Rh(CH3NC(CH2)NCH3) adsorbed on Si-terminated MnP-type RhSi(011) (axes b < a < c); rev-vdW-DF2; Rh–N bond length in the adsorbate 2.11 Å
Rh(Me-amd)(CO) adsorbed on Al/Rh-terminated RhAl(110), Me-amd: N,N'-dimethylacetamidinate; rev-vdW-DF2; Rh–N bond length in the adsorbate 2.13 Å; Rh–C bond length in the adsorbate 1.93 Å; C–O bond length in the adsorbate 1.18 Å